r2SCAN molecular dynamics predicts that the recoil ejection of Cl from the surface of Si0.5Ge0.5(100)-2×1:H (one per dimer atom) after H→Cl exchange at 3.3 per nm² (single trajectory, topmost Cl bonded to 1 surface Si atom and given 5.075 eV of kinetic energy along the outward normal, 1.22 nm² supercell, T = 0 K) has an instantaneous restoring force experienced by Cl at time 10.13 fs of 2.56 eV/Å, an instantaneous restoring force experienced by Cl at time 22.36 fs of 2.30 eV/Å, an instantaneous restoring force experienced by Cl at time 35.56 fs of 1.87 eV/Å, an instantaneous restoring force experienced by Cl at time 53.16 fs of 1.36 eV/Å and an instantaneous restoring force experienced by Cl at time 77.36 fs of 0.45 eV/Å.